Computed values

o-hafnium oxide (space group Pca2₁, No. 29), F_O-Y_Hf complex, charge -1, spin 1/2, on the O site with 3 Hf at a mean 2.10 Å, about C1 symmetry, nucleus: Hf with 6 O at 2.07 to 2.40 Å and 1 F at 2.16 Å, with the most spin by HSE06 (remark: this charge is never the stable one; the electron may be partly the host's own) => net spin within the atom's Voronoi cell 0.276 electrons, s-projected spin magnetization within the atom's PAW sphere 0.002 electrons, p-orbital spin population in the atom's PAW sphere 0.003 electrons, d-projected spin magnetization within the atom's PAW sphere 0.236 electrons